DFT results

Crystal	Symmetry	Theory	Largest atomic magnetic moment [μ_B]	Magnetization [T]	Absolute spin polarisation at the Fermi level [%]	FM stabilisation energy against the most favourable competing order [meV per magnetic atom]	lab value
Sr-122	I4/mmm	r2SCAN	2.86	0.00	0.0	-225.9	ordered moment 0.94 μB (for Fe)